First-principles data

Within DFT (PBEsol), Rh on Al's site paired with one Al vacancy in RhAl [Pm-3m] (remark: the same calculation in r2SCAN missed its lab check on diffusion in compounds) is found to have a defect formation energy (effective), E_f^eff, for the on-stoichiometry crystal at 300 °C of 3.41 eV. Within PBE0-D3(BJ), the gas-phase reaction SiH3(OEt) → SiH2 + EtOH (remark: not checked against measurements; the saddle lies below the separated products) is found to have a ΔH^‡(298 K), single step of 303.2 kJ/mol and an entropy change from reactants to transition state at 298 K and 1 bar, one step of 4 J/(mol K).